Simulation summary

Formula  System  Functional  Remark  Defect-induced initial-state Si 2p binding-energy shift averaged over 2 atoms 4.0 Å from the defect center [eV]  Defect-induced initial-state Si 2p binding-energy shift averaged over 2 atoms 4.1 Å from the defect center [eV]
SiO2-on-silicon system with (111) substrate orientation  interstitial H (charge +1; 9.0 Å into the Si from the interface; nearest its centre are H at 0.0 Å, Si at 1.6 Å and Si at 1.6 Å) in a stack  PBEsol on HSE06 geometries  atoms' shifts narrowly missed their lab check; one small model of the interface  0.30  0.30